First-principles data

A surface Ru atom (bonded to 2 H and 9 Ru, and to O of the adsorbate; 0.1 Å above the adsorbate-free surface's top heavy atom; one of 3 alike) beside reacted O3 (split into H2O2 (with H2 from the slab, on Ru) and O (on Ru)) on Ru(0001) surface with a monolayer of hydrogen adsorbed at fcc hollow sites (at a coverage of 0.99/nm²) was studied in RPBE ΔSCF on r2SCAN+rVV10 geometries (remark: other products may be lower), where its binding energy E_b of the ruthenium 3d5/2 level with respect to the Fermi energy after calibration to one experimental line equals 280.03 eV and its Ru 3d5/2 CLS relative to the substrate component equals 0.04 eV.